{"compound": "YBiO2Se", "space_group": "Cmcm", "system": "+1.2% biaxial strain in the (100) plane", "method": "DFT (PBEsol)", "direction-averaged hole mass mh (harmonic mean) [m₀]": 0.572, "energy difference ΔE with respect to the unstrained lattice [meV atom⁻¹]": 2.531, "average in-plane stress (tensile positive) [GPa]": 1.887}
{"compound": "Cd2MgSe4Zn", "space_group": "P1", "method": "TM", "direction-averaged hole mass mh (harmonic mean) [m₀]": 0.385}
{"compound": "B2MgN4Si", "space_group": "I-42m", "method": "DFT (PBEsol)", "remark": "doubtful", "direction-averaged hole mass mh (harmonic mean) [m₀]": 1.798}
{"compound": "AgAsO4Zn", "space_group": "I-4", "method": "PBEsol+D3(BJ)", "remark": "doubtful", "direction-averaged hole mass mh (harmonic mean) [m₀]": 2.202}